According to r2SCAN, Al2In3Hf3 (P-62m, No. 189) has a density of states at the Fermi level with spin-orbit coupling of 0.34 per eV per atom.